crystal & system & theory & remark & bulk-to-segregation-site energy difference for the solute, substitutional in bulk Al$_{3}$Sc as reference (negative = exothermic segregation) [eV] \\
\hline
S in place of Al at the Σ11 (113)[1$\bar{1}$0] symmetric tilt boundary of an L1_2 Al$_{3}$Sc bicrystal & Al-site substitution, d = 2.5 Å from the GB plane, GB area per solute 1.11 nm² & r²SCAN & not checked against measurements & -0.45 \\